Calculated properties

| crystal | symmetry | functional | result |
|---|---|---|---|
| Y4As3 | R-3m | r2SCAN+rVV10 | mean Bader effective charge QB of Y 1.44 e; mean Bader effective charge QB of As -1.92 e |
| Rb4BeO3 | P-1 | r²SCAN | mean Bader effective charge QB of Rb 0.79 e; mean Bader effective charge QB of Be 1.72 e; mean Bader effective charge QB of O -1.63 e |